DFT results

With r2SCAN, we obtain for Be₂AsI (I-42d, #122) a volume per atom of 21.0 Å³/atom.

With r2SCAN, we obtain for In2Zr6N3S6 (R-3) a formation energy from the elements of -1.59 eV per atom.

Calculations on neutral V_Zn in β1-PdZn (under zinc-rich conditions) with r2SCAN+rVV10 yield a defect formation energy of 1.70 eV.

Calculations on CaSO4 (Cmcm) with HSE06 yield a calculated electronic band gap of 7.56 eV.

With r2SCAN+rVV10, we obtain for NaBa₂Cr₄P₄ (I4mm, #107) a formation energy from the elements of -0.73 eV per atom.

Calculations on W3TeSe5 (Cmc21) with G₀W₀@r2SCAN (with r2SCAN's spin-orbit coupling added) yield a minimum vertical band gap from one-shot GW with spin-orbit coupling of 1.54 eV and a smallest vertical gap minus band gap by single-shot GW including spin-orbit effects of 0.28 eV.

Calculations on NaTcO₂ (R-3m, #166) with r2SCAN yield a volume per atom of 10.9 Å³/atom.

With HSE06+D3, we obtain for BiHgO₂Cl (P2₁/m, #11) (remark: with a line 98% as strong at 102 cm⁻¹) a HSE06 Raman shift of the most intense line above 50 cm⁻¹ of 231 cm^-1.

With r2SCAN, we obtain for Co3SbTe3Se2 (P21) a ρ of 7.66 g/cm3 and a ΔE vs. competing phases of 27 meV/atom.

With r2SCAN, we obtain for Ba₃Sr₂Sc₄NbO₁₃ (P4/mmm, #123) a volume per atom of 14.6 Å³/atom.

With r2SCAN, we obtain for Sc₉ThN₁₀ (P4/m, #83) a formation energy from the elements of -2.07 eV per atom.

Calculations on Li8Ti12B32F (R-3m) with r2SCAN yield a volume per atom of 9.3 Å³/atom.

With r2SCAN, we obtain for ThMnCo₄ (F-43m, #216) a ρ of 9.99 g/cm3, a ΔE vs. competing phases of 78 meV/atom, an atomization energy per atom of 4.74 eV per atom and a N(EF) of 1.37 per eV per atom.

With r2SCAN, we obtain for Sc₅Si₄ (Pnma, #62) (remark: the magnetic order is undecided) a maximum local magnetic moment of 0.18 Bohr magnetons, a volume magnetization μ0M of 0.09 T, an abs(P(EF)) of 27 % and an energy gain of the FM state over the most stable alternative spin configuration of 2 meV per magnetic atom.

With r2SCAN, we obtain for La₃Ge₂Si (Cmcm, #63) a B0 of 68 GPa.

With r2SCANh, we obtain for RbCa₈Ga₉Ta₂WSi₆O₄₂ (C2, #5) a ρ of 4.67 g/cm3 and a ΔE vs. competing phases of 23 meV/atom.